Q: What does PBEsol ΔSCF on r²SCAN+rVV10 geometries give for a surface Rh atom (bonded to 9 Rh, and to C and Ga of the adsorbate; 0.2 Å above the adsorbate-free surface's top heavy atom) beside reacted GaMe3 (split into CH3Ga (on Rh) and 2 × CH3 (on Rh)) on bare (111)-oriented rhodium surface (at a coverage of 1.01/nm²) (remark: its lab check passed, but had no case like this; other products may be lower)?
A: The core-level Rh 3d5/2 binding energy (from the Fermi level, calibrated to one measured line) is 307.07 eV and the core-level Rh 3d5/2 binding-energy shift (relative to the substrate's own line) is -0.15 eV.